First-principles data

At the rev-vdW-DF2 level, LaZn2PN4 (I-42m) shows a calculated bandgap energy of 1.84 eV. At the HSE level, Ca4SbBr5 (C2/m) shows a calculated bandgap energy of 2.01 eV. According to r²SCAN+rVV10, tetragonal NdZnBi2 (P4/nmm) (remark: 4f levels left out) has a calculated bandgap energy of 0.00 eV. At the r²SCAN+U+rVV10 level, Ca2Cu(PO4)2 (C2/m) shows a calculated bandgap energy of 2.51 eV.